Cu3AsTe4 (space group I-42m), (102) surface; RPBE (remark: on (102), next to Cu and Te, at a higher saddle than the lowest, with the bond at 1.70 Å); transition-state energy for splitting O2 in RPBE 0.80 eV
Tc₃NiPd₂(010) slab (space group P2₁/m, No. 11); RPBE (remark: on (010), nearest to Tc, at a higher saddle than the lowest, with the bond at 1.30 Å); transition-state energy for splitting O2 in RPBE -0.63 eV